{"formula": "Si: the Si(001) surface with 3 F added, structure 6307ec", "xc": "DFT-r2SCAN", "energy referenced to the starting point [eV]": -2.19}